compound	symmetry	theory	DOS near EF (about ±0.2 eV) [states/eV per atom]	shear modulus (VRH average) [GPa]	Hill-averaged Young's modulus [GPa]	C11 [GPa]	C12 [GPa]	C13 [GPa]
PbGe7	P-4m2	GFN1-xTB (tight binding)	0.066	26.17	69.16	101.5	39.82	51.08